DFT results

Compound, Symmetry, Functional, Enthalpy of mixing ΔH_mix from the P3̄m1 end members MgCl₂ and CaCl₂ [meV per atom]
Ca₃Cl₈Mg, C2/m, r2SCAN+rVV10, 15.30